Calculated properties

According to r2SCAN shifted to the HSE06 gap, AgTl3F6 [C2/m] has a direct absorption onset at α = 1 μm⁻¹ of 3.57 eV, a calculated excess of the optical onset over the energy gap of 0.06 eV, a direct absorption onset at α = 10 μm⁻¹ of 3.73 eV, an α_dir(589 nm) of 0.00 per μm and an ideal solar cell efficiency for a 0.5 μm thick absorber with direct absorption only of 1.0 %.